Simulation summary

the learned potential PET-MAD, at its own relaxed structure and not DFT's gives ordered NbI3.5Br0.5 (space group No. 9) a V0 (MLIP-relaxed structure) of 36.75 Å³ per atom, a ML-potential energy of formation for structures optimised with the same potential of -0.598 eV atom⁻¹ and a MLIP energy above competing phases (MLIP-relaxed structures) of 50 meV atom⁻¹. DFT-r2SCAN predicts that Ni3K2S2 (space group No. 166) has a cell volume per atom of 23 Å³ per atom. DFT-r2SCAN gives Ni2Fe2CeSi (space group No. 65) a mass density of 7.66 g/cc, an energy relative to the most stable decomposition products of 97 meV atom⁻¹, an atomisation energy per atom of 4.89 eV atom⁻¹ and a N(EF) of 0.84 per eV per atom. r2SCAN+rVV10 predicts that ThSbI (space group No. 216) has a magnetic moment of 0.0 μB/atom. G0W0 with the Bethe-Salpeter equation (from r2SCAN) gives TiP2S6 (space group No. 43) a computed G0W0+BSE optical gap of 2.04 eV, a lowest direct excitonic transition energy from G₀W₀ and the Bethe–Salpeter equation of 2.06 eV and a computed electron–hole binding energy counted in the optical gap E_opt of 0.58 eV. r2SCAN+U gives Al7Ni3Yb6O24 (space group No. 167) an E_form of -3.0 eV atom⁻¹. DFT-HSE06 gives MoBS3 (space group P-3m1) a computed band-gap energy of 1.6 eV. LAK predicts that Al2AgLiS4 (space group No. 7) has a computed minimum direct gap minus fundamental gap with the LAK functional of 0.20 eV.